Compound & Functional & Binding energy [eV] \\
\hline
F (CN = 3) in HfO2 (t = 4.6 nm) on a SiO2 IL (tIL = 1.6 nm, dipole = +0.4 V) & HSE06 & 0.000 \\
CH4/MgO(001) (Ca site, ε = −2%) & CCSD(T) embedded in MP2 and periodic PBE-D3 & 0.178 \\
PH3 bound to the Zn atom in the MgO(001) surface & VASP (PBE-D3) & 0.219 \\
N2 bound to the (001) face of NaF & VASP (PBE-D3) & 0.0822 \\
H2O on LiCl(001) at −1% strain & CCSD(T) embedded in MP2 and periodic PBE-D3 & 0.475 \\
CO on Zn in MgO(001) at +2% strain & VASP (PBE-D3) & 0.174 \\